Computed values

According to PBE, a S substitutional on Br (S_Br) in ordered KBr0.75Cl0.25 (Pm-3m) (substitution level 1/12) has a net spin moment of the cell of 1 μB and a largest spin moment on one atom of 0.437 μB. According to optB88-vdW, a Ni substitutional on Cd (Ni_Cd) (site 2 of 3) in Cd3ZnMg2O6 (Cm) (substitution level 1/6) has a net spin moment of the cell of 2.042 μB and a largest spin moment on one atom of 1.537 μB.